Compound; Case; Theory; Remark; Energy of adsorption, negative when adsorption is favorable [eV]
SiH4 on mono-H-terminated Si(100)-(2×1), both dimer atoms carrying one H each; coverage 0.85 per nm², intact; RPBE-D3//r2SCAN+rVV10; not checked against measurements; -0.18
MoO2Cl2 on fluorinated anatase TiO2(101) (5.2 terminal and 5.2 bridging F per nm²); coverage 0.86 per nm², intact; ωB97M-V//r2SCAN+rVV10; "not checked against measurements; at best metastable, as a reacted form is lower in r2SCAN+rVV10"; -0.44